Simulation summary

compound; symmetry; case; functional; remark; isotropic ¹⁷O hyperfine coupling a [MHz]; axial ¹⁷O hyperfine coupling b (A∥ = a + 2b) [MHz]; quadrupole coupling eQVzz/h of ¹⁷O [MHz]; net spin on the atom (in its Voronoi cell) [electrons]
alpha-alumina; No. 167; Ta_Al defect, charge 0, spin 1, about C3 symmetry, nucleus: O with 3 Al at 1.84 to 2.01 Å and 1 Ta at 2.11 Å, 2.11 Å from the atom with the most spin, mean of 3 alike; DD-PBE0 on HSE06 geometries; -; -0.76; -1.46; 2.63; 0.053
monoclinic hafnium oxide; No. 14; (Lu_Hf–Nb_Hf) defect complex, charge +1, spin 1/2, about C1 symmetry, nucleus: O with 3 Hf at 2.03 to 2.16 Å, 2.74 Å from the atom with the most spin; PBEsol on HSE06 geometries; -; -5.97; -13.3; -1.28; 0.086
monoclinic ZrO2; P21/c; Se on O's site, charge +3, spin 1/2, on the O site with 3 Zr at a mean 2.09 Å, about C1 symmetry, nucleus: O with 4 Zr at 2.11 to 2.33 Å, 3.07 Å from the atom with the most spin; DD-PBE0 on HSE06 geometries; this charge is never the stable one; -4.26; -2.27; -0.93; 0.017